Compound; System; Method; Remark; Isotropic part of the 177Hf hyperfine tensor at the atom with the largest spin, charge state +2 [MHz]
near-interfacial V_O defect with one H atom added, a-HfO2 on a-SiO2; a-HfO2 side of interface 1, d = 0.3 Å; HSE; "one site in one model; the passivant doesn't stay bonded at the defect; this method missed its lab check"; 76.5